Calculated properties

enargite-type Cu3PS4, p-type carriers; r²SCAN + SOC (remark: The undoped crystal's own electrons and holes change the coefficient by 10 μV/K or more up to 10¹⁸ per cm³ at 900 K, and the second set's often at heavier doping and lower temperature too. Those values hang on the gap, and on giving electrons and holes the same relaxation time. r2SCAN usually makes a gap too narrow. HSE06 gives these bands a gap of 2.24 eV); maximum power factor divided by relaxation time at 300 K: 11 ×10¹⁰ W/(m K² s); maximum power factor divided by relaxation time at 600 K: 31 ×10¹⁰ W/(m K² s); maximum power factor divided by relaxation time at 900 K: 48 ×10¹⁰ W/(m K² s)
orthorhombic LiAg3O2 in Ibam, #72, p-type carriers; r²SCAN + SOC (remark: The undoped crystal's own electrons and holes change the coefficient by 10 μV/K or more up to 10¹⁸ per cm³ at 900 K, and the second set's often at heavier doping and lower temperature too. Those values hang on the gap, and on giving electrons and holes the same relaxation time. r2SCAN usually makes a gap too narrow. HSE06 gives these bands a gap of 1.83 eV); maximum S²σ/τ at 300 K for abs(S) ≥ 100 μV/K: 6.2 ×10¹⁰ W/(m K² s)